First-principles data

With rev-vdW-DF2, we obtain for an isolated Na adatom on clean β-Mo₂N(001) a shortest distance to an Mo atom at the most stable adsorption site of 3.32 angstrom, an adsorption height at the most stable site, measured from the clean surface's topmost atom of 2.27 angstrom, a Bader charge at the preferred adsorption site of 0.66 e and an abs(ms) of the adatom from Hirshfeld partitioning, lowest-energy adsorption site of 0.00 μB.
With HSE06, we obtain for N_{O}-Y_{Ge} in alpha-quartz GeO₂ (P3₁21) (charge +1, spin 1/2, about C1 symmetry, nucleus: O with 2 Ge at 1.79 to 1.81 Å and 1 Y at 2.81 Å, 2.85 Å from the atom with the most spin) (remark: a lower, rearranged state exists) an isotropic ¹⁷O HFCC of 3.58 MHz, a ¹⁷O dipolar hyperfine coupling T (A∥ = a_iso + 2T) of -0.57 MHz, a ¹⁷O quadrupole coupling constant of -9.27 MHz, a ηQ of 0.46, a spin density integrated over the atom's Voronoi cell of 0.002 electrons and a p contribution to the site's PAW-sphere spin magnetisation of 0.001 electrons.
With HSE06, we obtain for Mg_{Si}-Ti_{Si} in 4H-SiC (Si_k–Si_k site pair, M(q = 0) = 2 μ_B, M(q = -1) = 1 μ_B) (remark: the spin is unsure; such energies were too low in their lab check) an Eem for electron capture at q = 0 (vertical, if radiative) of 2.20 eV, a vertical photoionisation energy for electron release from charge state -1 of 2.80 eV, an Eem^vert (h⁺ capture, initial q = -1) of 0.34 eV and an E_opt (vertical), hole photoionization to the valence band from charge 0 of 0.94 eV.
Calculations on C_{Si}-Ge_{Si} in low quartz (SiO₂) (net magnetization 1 μB (q = +1), 0 μB (q = 0)) with HISS (remark: this method missed its lab check) yield a (+1/0) defect level above the top of the valence band of 1.42 eV and a (+1/0) defect level below the bottom of the conduction band of 7.56 eV.